Calculated properties

Crystal; Case; Method; Remark; Result
bare (110) face of NiAl; "surface Al atom (bonded to 6 Ni and 4 Al, and to N of the adsorbate; level with the adsorbate-free surface's top heavy atom; one of 2 alike) beside adsorbed atomic N, adsorption density 1.08 nm⁻²"; PBEsol ΔSCF on r2SCAN+rVV10 geometries; "its lab check passed, but had no case like this; its calibration, in a metal, may not carry over; a bond of the surface opens"; BE(Al 2p3/2) relative to the Fermi edge with single-line experimental calibration 72.94 eV
a-Al2O3 functionalized with OH at 7.2 groups/nm²; "surface Al atom (bonded to 5 O, and to Cl of the adsorbate; 2.0 Å below the adsorbate-free surface's top heavy atom) beside the adsorbed product of the step O-H* + HfCl4 → O-HfCl3* + HCl, adsorption density 0.90 nm⁻²"; r2SCAN ΔSCF on r2SCAN+rVV10 geometries; "its lab check passed, but had no case like this; one small patch, and a learned potential made the glass; the surface is metastable, as it has a lower form; its calibration, in a metal, may not carry over; the product may have lower forms"; binding energy E_b of the aluminum 2p3/2 level with respect to the vacuum level of the surface without adsorbates (calibrated to one measured line) 79.69 eV
AlN(0001), with NH2 on three in four of the top Al atoms and NH3 on the rest; "surface Al atom (bonded to 3 N, and to F of the adsorbate; 2.0 Å below the adsorbate-free surface's top heavy atom) beside reacted F2 (split into HF (with H from the slab, with no bond to the surface) and F (on Al)), coverage 1.00 per nm²"; HSE06 ΔSCF on r2SCAN+rVV10 geometries; "its lab check passed, but had no case like this; the slab has an unscreened polarization field; the slab's own field lowers the top's lines by roughly 0.55 eV against the substrate's; its calibration, in a metal, may not carry over; other products may be lower"; binding energy E_b of the aluminum 2p3/2 level with respect to the vacuum level of the surface without adsorbates (calibrated to one measured line) 77.50 eV
OH-terminated α-cristobalite SiO2(101) bearing 4.9 single Si–OH groups per square nanometer; Al atom (bonded to 3 H and N, and to O of the surface) of intact adsorbed AlH3(NEtMe2), adsorption density 0.61 nm⁻²; r2SCAN ΔSCF on r2SCAN+rVV10 geometries; "its lab check passed, but had no case like this; its calibration, in a metal, may not carry over"; binding energy E_b of the aluminum 2p3/2 level with respect to the vacuum level of the surface without adsorbates (calibrated to one measured line) 78.55 eV